First-principles data

Cs3Cd2PuCl9 [P-3m1] by r2SCAN+rVV10 → Fermi-level density of states g(E_F) in the presence of SOC 0.30 per eV per atom
Cu2AuSi [Pnma] by r2SCAN meta-GGA → average imaginary part of the interband relative permittivity (800–2500 nm) 33
Sr-Ca-Ni compound Sr₂Ca₆Ni [Fm3̄m] by r2SCAN meta-GGA → average Bader volume of Sr 36.1 Å3, average Bader volume of Ca 38.5 Å3, average Bader volume of Ni 67.0 Å3
Y₈GaSb₃Te₄ [R3̄m] by r2SCAN+rVV10 → formation energy from the elements -1.5 eV atom⁻¹
Hf-V-Mo compound HfV₂Mo [Immm] by r2SCAN meta-GGA → slope of ln(magnetic moment) vs. ln(volume) 4.45, hydrostatic bulk modulus 125 GPa
Ba-Ir-Ga compound BaIrGa [P4/nmm] by r2SCAN+rVV10 → ε′(633 nm) -0.27, optical dielectric constant (imaginary part, 633 nm) 15
K₃PuBr₆ (potassium plutonium bromide) [R3̄] by r2SCAN+U → net spin moment 0.5 μB per atom
CaSi (calcium silicide) [Pnma] by r2SCAN meta-GGA → ε′(633 nm) 16, optical dielectric constant (imaginary part, 633 nm) 9.3
C₆H₈FeKN₃O₁₀ [P2/c] by r2SCAN+U+rVV10 → average Bader charge of K 0.89 e, average Bader charge of Fe 1.59 e, average Bader charge of C 1.49 e, average Bader charge of O -1.27 e, average Bader charge of N -1.29 e, average Bader charge of H 0.64 e
Y-Ir-Pd compound Y₅Ir₄Pd [P4/mmm] by r2SCAN meta-GGA → Y 4d orbital occupancy per atom 2.1, mean energy of the filled yttrium 4d states measured from the Fermi level -2.85 eV, Ir 5d orbital occupancy per atom 8.1, mean energy of the filled iridium 5d states measured from the Fermi level -2.61 eV, Pd 4d orbital occupancy per atom 9.3, mean energy of the filled palladium 4d states measured from the Fermi level -3.29 eV
NiRuAs₄ (nickel ruthenium arsenide) [P2/m] by r2SCAN meta-GGA → second-order elastic constant C46 -5.2 GPa
Ca-Au-Zn-Ga compound Ca₂Au₄Zn₃Ga [P4̄m2] by r2SCAN meta-GGA → Fermi-level density of states g(E_F) in the presence of SOC 0.38 per eV per atom